Simulation summary

Within r²SCAN+rVV10, the reaction Ga-O + H2 → Ga-H + H-O of one molecule with one Ga-O bond in amorphous InGaZnO4 network (at one 2.11 Å bond picked as typical, with the attacked Ga bonded to 5 O, and the leaving O to 1 Zn, 2 In and 1 Ga at angles of 98°, 110° and 139° to the bond) (remark: not checked against measurements; a learned potential made the glass; the search is unsure in glasses with a metal) is found to have an energy of the molecule beside the bond before it reacts (relative to the free gas and the empty glass) of 0.33 eV.
The reaction Si-H + HCl → Si-Cl + H2 of one molecule with one Si-H bond in hydrogenated amorphous silicon carbide (SiC:H) with 42% H (modelled as Si40C44H60) (at one 1.51 Å bond picked as typical, with the attacked Si bonded to 1 H and 3 C, and the leaving H to 1 Si) was studied in r²SCAN+rVV10 (remark: not checked against measurements; the glass is a bond-switching model), where its energy of the molecule beside the bond before it reacts (relative to the free gas and the empty glass) equals 0.06 eV.
The reaction Si-O + NH3 → Si-NH2 + H-O of one molecule with one Si-O bond in organosilicate glass (SiCOH) with one methyl group to three Si (modelled as Si30C10O55H30) (at one 1.63 Å bond picked for a low transition state, with the attacked Si bonded to 4 O, and the leaving O to 2 Si at an angle of 126° to the bond) was studied in PBE0-D3(BJ) on r²SCAN+rVV10 geometries (remark: not checked against measurements; the glass is a bond-switching model), where its energy of the molecule beside the bond before it reacts (relative to the free gas and the empty glass) equals -0.42 eV.
The reaction B-N + H2O → B-OH + H-N of one molecule with one B-N bond in amorphous Si28B24N54C8H10 cell representing SiBCN with 8 at.% H (at one 1.51 Å bond picked as typical, with the attacked B bonded to 2 N and 1 C, and the leaving N to 1 B and 2 Si at angles of 124° and 140° to the bond) was studied in r²SCAN on r²SCAN+rVV10 geometries (remark: not checked against measurements; the glass is a bond-switching model; this glass's gap and easiest reactions may be those of defects), where its energy of the molecule beside the bond before it reacts (relative to the free gas and the empty glass) equals -0.33 eV.